## Pca2_1 HfO2 (011) slab in vacuum (8 cation layers), polar c axis, 1 × (3 O → 2 N) per 37 Å² cell on each surface
r²SCAN+rVV10 results
remark: not checked against measurements; includes the effect of the field from its faces' net charge
excess energy normalised to surface area, averaged over both sides, taking the crystal and free NH3 and H2O at 0 K as zero: 4.073 J m⁻²
ΔE vs. bulk m-phase (P21/c) and free NH3 and H2O at 0 K: 1225.1 meV per cation